## WGaSrO₅ (C2/c, #15)
HSE06 hybrid DFT results
max abs(m) in W atomic spheres: 0.44 μ_B

## K2Pb(SO4)2 (R-3m)
r2SCAN shifted to the HSE06 gap results
static refractive index n(0): 1.71
optical permittivity ε_opt: 2.94
index of refraction at 589 nm: 1.73
optical birefringence (λ → ∞): 0.003
Δn at 589 nm: 0.005
Abbe number: 54
experimental value: refractive index 1.712 (palmierite, at 589 nm)